Simulation summary

trigonal Al3ScSe6 (space group P-31c), (10-10)-oriented surface; r²SCAN (remark: may be polar); surface formation energy 0.46 J m⁻²
CdZnIn4Sn2As8 (space group P-42m), (103) surface; r2SCAN+rVV10; surface formation energy 0.77 J m⁻²
hexagonal AlTlO3 (space group P63/mmc), (21-30)-oriented surface; r²SCAN; surface formation energy 0.88 J m⁻²
trigonal InLiP (space group P-3m1), (01-13)-oriented surface; r²SCAN; surface formation energy 0.57 J m⁻²